DFT results

Formula  Case  Method  Remark  N(W–Hf)/A across the electrode/oxide interface [per nm²]  avg. W-Hf bond length, electrode-to-dielectric bonds [angstrom]  N(W–O)/A across the electrode/oxide interface [per nm²]  avg. W-O bond length, electrode-to-dielectric bonds [angstrom]
stack of monoclinic HfO2(010) between W(110) electrodes  interface number 2  r2SCAN  one small model of the interface  4.7  3.08  13.1  2.15